First-principles data

Task: estimate the harmonic transition-state theory on RPBE//rev-vdW-DF2 result for the reaction Co(iPr-amd)2* → Co(CH3CH(CH2)NC(CH3)NCH(CH3)CH3)(iPr-amd)* + H* on Co/Si-terminated CoSi(100) precovered with 10.2 H per nm² (1.56 nm² cell, iPr-amd: N,N'-diisopropylacetamidinate) (remark: may be too fast, as any rise to the separated fragments isn't counted; may be bound too weakly, as this method favours another spin).
Answer: log10 of the reactive sticking coefficient at 300 °C, neglecting site blocking by the layer -38.0

Task: estimate the harmonic transition-state theory on r²SCAN+rVV10//rev-vdW-DF2 result for the reaction HCOOH* → HCO* + OH* on Mo(110) precovered with 1.1 PhMe per nm² (1.75 nm² cell) (remark: the same calculation in rev-vdW-DF2 missed its lab check on clean surfaces' barriers; any barrier to entering the layer is left out).
Answer: log10 of the reactive sticking coefficient at 300 °C, neglecting site blocking by the layer 0.0

Q: What does harmonic transition-state theory on optB88-vdW//rev-vdW-DF2 give for the reaction AlH3(N(CH3)3)* → AlH2(N(CH3)3)* + H* on Al-terminated Al3Ti(110) precovered with 10.0 Cl per nm² (periodic surface cell of 1.4 square nanometres) (remark: the same calculation in rev-vdW-DF2 missed its lab check on clean surfaces' barriers; the layer has a lower arrangement that the search missed; the surface itself rearranges; the layer rearranges into a higher form than its reference, and a lower one may exist; may include a further rebuilding of the surface; any barrier to entering the layer is left out; no saddle, and the path may rise further; may be too fast, as any rise to the separated fragments isn't counted)?
A: The log10 of the reactive sticking coefficient at 300 °C, neglecting site blocking by the layer is -0.1.

Task: estimate the harmonic transition-state theory on optB88-vdW//rev-vdW-DF2 result for the reaction SiH3N(CH3)2* → SiH2N(CH3)2* + H* on Si-terminated tetragonal WSi2(112) precovered with 14.5 F per nm² (1.24 nm² cell) (remark: the same calculation in rev-vdW-DF2 missed its lab check on clean surfaces' barriers; the layer has a lower arrangement that the search missed; the surface itself rearranges; the layer rearranges into a higher form than its reference, and a lower one may exist; may include a further rebuilding of the surface; any barrier to entering the layer is left out; may be too fast, as any rise to the separated fragments isn't counted).
Answer: log10 of the reactive sticking coefficient at 300 °C, neglecting site blocking by the layer -8.5

Task: estimate the harmonic transition-state theory on optB88-vdW//rev-vdW-DF2 result for the reaction TiF4* → TiF3* + F* on Al-terminated γ-TiAl(110) precovered with 8.8 CH3 per nm² (periodic surface cell of 1.37 square nanometres) (remark: the same calculation in rev-vdW-DF2 missed its lab check on clean surfaces' barriers; the layer has a lower arrangement that the search missed; the barrier may be too high, as the path starts above the reactants' lowest state; the surface itself rearranges; the layer rearranges into a higher form than its reference, and a lower one may exist; the search may have missed a lower arrangement of the layer; may include a further rebuilding of the surface; the layer is metastable; any barrier to entering the layer is left out; may be too fast, as any rise to the separated fragments isn't counted).
Answer: log10 of the reactive sticking coefficient at 300 °C, neglecting site blocking by the layer -2.6

Task: estimate the harmonic transition-state theory on rev-vdW-DF2 result for the formation of NiCl* and Cl* from NiCl₂* on the Al/Ni-terminated NiAl(110) slab with CH₃CH(CH₂)CH₃ preadsorbed at a surface density of 3.2 nm⁻² (periodic surface cell of 0.94 square nanometres) (remark: this method missed its lab check on clean surfaces' barriers; any barrier to entering the layer is left out).
Answer: log10 of the reactive sticking coefficient at 300 °C, neglecting site blocking by the layer 0.0

Task: estimate the harmonic transition-state theory on r²SCAN+rVV10//rev-vdW-DF2 result for the elementary step SiH₂Cl₂* → SiH₂Cl* + Cl* on the Cl-precovered (9.2 per nm²) Si-terminated TaSi₂(10-12) surface (periodic surface cell of 1.53 square nanometres) (remark: the same calculation in rev-vdW-DF2 missed its lab check on clean surfaces' barriers; the layer has a lower arrangement that the search missed; the surface itself rearranges; counts from the reactant's rearranged layer; the top may be too high, as its layer is in a higher form than the reactant's; may include a further rebuilding of the surface; the layer is metastable; only an estimate, as no saddle converged).
Answer: log10 of the reactive sticking coefficient at 300 °C, neglecting site blocking by the layer -28.7

Task: estimate the harmonic transition-state theory on optB88-vdW//rev-vdW-DF2 result for the C54-TiSi₂(111) surface step Si₂H₆(a) → SiH₃SiH₂(a) + H(a) (Si-terminated, 10.3 CH₃/nm² preadsorbed) (periodic surface cell of 1.36 square nanometres) (remark: the same calculation in rev-vdW-DF2 missed its lab check on clean surfaces' barriers; the layer has a lower arrangement that the search missed; the surface itself rearranges; counts from the reactant's rearranged layer; may include a further rebuilding of the surface; the barrier may be too low, as DFT didn't follow the whole path).
Answer: log10 of the reactive sticking coefficient at 300 °C, neglecting site blocking by the layer -19.2

Q: What does harmonic transition-state theory on optB88-vdW//rev-vdW-DF2 give for the reaction Ru(cymene)(tmm)* → Ru(cyclo[C(C(CH3)2)CHCHC(CH3)CHCH])(tmm)* + H* on Ru(0001) precovered with 7.5 CO per nm² (1.59 nm² cell, cymene: p-cymene, tmm: trimethylenemethane) (remark: the same calculation in rev-vdW-DF2 missed its lab check on clean surfaces' barriers; the barrier may be far too high, as the path may not begin at the reactant's lowest pose; any barrier to entering the layer is left out; may be too fast, as any rise to the separated fragments isn't counted)?
A: The log10 of the reactive sticking coefficient at 300 °C, neglecting site blocking by the layer is -0.1.

Q: What does harmonic transition-state theory on RPBE//rev-vdW-DF2 give for the reaction Mo(N(CH3)2)4* → Mo(N(CH3)2)3* + N(CH3)2* on Si-terminated tetragonal MoSi2(112) precovered with 4.8 I per nm² (1.65 nm² cell) (remark: the surface itself rearranges; the layer rearranges into a higher form than its reference, and a lower one may exist; any barrier to entering the layer is left out; only an estimate, as no saddle converged; may be too fast, as any rise to the separated fragments isn't counted)?
A: The log10 of the reactive sticking coefficient at 300 °C, neglecting site blocking by the layer is -33.0.

Q: What does harmonic transition-state theory on RPBE//rev-vdW-DF2 give for the reaction Al(N(CH3)2)3* → Al(N(CH3)2)2* + N(CH3)2* on Al-terminated θ-CuAl2(001) precovered with 21.9 Cu per nm² (1.83 nm² cell) (remark: the layer has a lower arrangement that the search missed; the surface itself rearranges; the layer rearranges into a lower form than its reference; the layer is metastable; may be too fast, as any rise to the separated fragments isn't counted)?
A: The log10 of the fraction of gas-phase collisions with the surface that lead to reaction at 300 °C is -5.9.

Q: What does harmonic transition-state theory on optB88-vdW//rev-vdW-DF2 give for the reaction Ni(CH2CHCH2)(Cp)* → Ni(CH2CCH2)(Cp)* + H* on Ni-terminated δ-Ni2Si(100) (axes b < a < c) precovered with 1.9 CH2CHCH2 per nm² (periodic surface cell of 1.05 square nanometres) (remark: the same calculation in rev-vdW-DF2 missed its lab check on clean surfaces' barriers; the layer rearranges into a higher form than its reference, and a lower one may exist; close to its periodic image, so may depend on the cell's size; DFT didn't follow the whole path; may be too fast, as any rise to the separated fragments isn't counted)?
A: The log10 of the reactive sticking coefficient at 300 °C, neglecting site blocking by the layer is 0.0.